DFT results

an N vacancy near the interface of pseudomorphic Al0.5Ga0.5N on GaN(0001), 6.0 Å into the Al0.5Ga0.5N from interface 1, the Ga face, (0001), of GaN against Al0.5Ga0.5N, at a site bonded to 2 Al + 2 Ga by HSE06 hybrid DFT (remark: one site in one model; one charge is only metastable; this method missed its lab check) => defect level above the GaN VBM for a change of charge from +1 to 0 with atoms frozen in the initial-state geometry 3.98 eV, relaxation energy after the vertical transition from charge +1 to 0 0.61 eV, defect level above the GaN VBM for a change of charge from 0 to +1 with atoms frozen in the initial-state geometry 2.63 eV, relaxation energy after the vertical transition from charge 0 to +1 0.74 eV, mass-weighted atomic displacement on charge capture or emission, ΔQ (+1/0) 2.3 amu^½ Å
a Ga vacancy near the interface of Al2SiO5 on GaN(0001), 0.8 Å into the GaN from interface 1, the Ga face, (0001), of GaN against Al2SiO5, at a site bonded to 3 N + 1 O by HSE06 hybrid DFT (remark: one site in one model; this method missed its lab check) => defect level above the GaN VBM for a change of charge from -2 to -3 with atoms frozen in the initial-state geometry 3.35 eV, relaxation energy after the vertical transition from charge -2 to -3 0.77 eV, defect level above the GaN VBM for a change of charge from -3 to -2 with atoms frozen in the initial-state geometry 1.92 eV, relaxation energy after the vertical transition from charge -3 to -2 0.66 eV, mass-weighted atomic displacement on charge capture or emission, ΔQ (-2/-3) 1.9 amu^½ Å